GaIn4As3P2 [R3m] (pressurized to 3 GPa) was studied in DFT-r2SCAN (remark: without LO-TO splitting), where its highest optical phonon frequency at Γ equals 347 cm⁻¹.